First-principles data

| Crystal | Space group | Case | experiment | Functional | Remark | Heat of formation [eV per atom] |
|---|---|---|---|---|---|---|
| Ba3LaFeO6 | R-3c | - | - | PBE+U | - | -2.90 |
| B5P3As2 | R3m, #160 | - | - | GGA-PBEsol | - | -0.25 |
| Pb3Be3S2Se4 | P4mm, #99 | - | - | GGA-PBEsol | doubtful: it includes the strain energy of another functional's geometry | -0.26 |
| cesium lead tribromide | I4/mcm, #140 | - | - | SCAN | doubtful: it includes the strain energy of another functional's geometry | -1.55 |
| ordered TaW0.5Mo0.5Al6 | Pmmm, #47 | - | - | DFT-LDA | doubtful: it includes the strain energy of another functional's geometry | -0.26 |
| W3Mo3Co7 | R3m, #160 | - | - | GGA-PBE | doubtful: it includes the strain energy of another functional's geometry | -0.03 |
| GeSc2Te4 | - | free-standing 2D crystal | - | GGA-PBEsol | - | -0.84 |
| GaAlO3 | Cm, #8 | - | - | GGA-PBE | - | -2.41 |
| Ta5NbN6 | Pmm2 | - | - | GGA-PBEsol | - | -1.34 |
| Ga5ScN6 | R3, #146 | - | - | r2SCAN meta-GGA | - | -0.83 |
| Sn4C3Ge | Pmm2, #25 | - | - | SCAN | doubtful: it includes the strain energy of another functional's geometry | 0.93 |
| Rb5AgSe3 | P-62m, #189 | - | - | PET-OMat-S (machine-learned potential) | - | -0.85 |
| ZrMoTi2O8 | C222, #21 | - | - | revPBE | doubtful: it includes the strain energy of another functional's geometry | -2.67 |
| ZrVSi2 | Pmmm, #47 | - | - | GGA-PBE | - | -0.34 |
| SrMnGaF7 | C2, #5 | - | - | PBE+U | - | -3.32 |
| AgCoSnO4 | Imma, #74 | - | - | PBE+U | - | -1.36 |
| KInSe2 | P-4m2, #115 | - | - | optB88-vdW | - | -0.81 |
| GeSb2Te4 | I-4m2 | - | GeSb2Te4 (phase not stated): formation enthalpy -92 kJ/mol | LAK | doubtful: it includes the strain energy of another functional's geometry | 0.11 |
| AuGaCl4 | C2/m, #12 | - | - | SevenNet-0 (machine-learned potential) | doubtful: it includes the strain energy of another functional's geometry | -0.68 |
| Ag2CaSiO4 | I-42m, #121 | - | - | SevenNet-0 (machine-learned potential) | - | -1.81 |
| PtRuGeSi | P21, #4 | - | - | r2SCAN meta-GGA | doubtful: it includes the strain energy of another functional's geometry | -0.38 |
| In2NP | P3m1, #156 | - | - | GGA-PBE | - | 0.10 |
| Li4Au2AgAl | R-3m, #166 | - | - | r2SCAN meta-GGA | doubtful: it includes the strain energy of another functional's geometry | -0.37 |
| ordered SrZr0.5Hf0.5O3 | P4/mmm, #123 | - | - | GGA-PBEsol | - | -3.36 |
| TiSiC2 | P63mc, #186 | - | - | AM05 | doubtful: it includes the strain energy of another functional's geometry | -0.07 |
| Al3As2Sb | Imm2, #44 | - | - | PET-MAD-S 1.6 (machine-learned potential) | - | -0.47 |
| HfZr4NbN6 | Cm, #8 | - | - | LAK | doubtful: it includes the strain energy of another functional's geometry | -1.70 |
| MnVC2 | Amm2 | - | - | r2SCAN meta-GGA | doubtful: it includes the strain energy of another functional's geometry | 0.29 |
| cubic perovskite rubidium manganese trifluoride | - | - | - | LAK | - | -3.20 |
| GeSi3 | Cm | - | - | SevenNet-0 (machine-learned potential) | - | -0.01 |
| Ca2PbF6 | P-3m1, #164 | - | - | LAK | doubtful: it includes the strain energy of another functional's geometry | -3.83 |
| IrCo2Al | P4/mmm, #123 | - | - | PET-OMat-S (machine-learned potential) | - | -0.22 |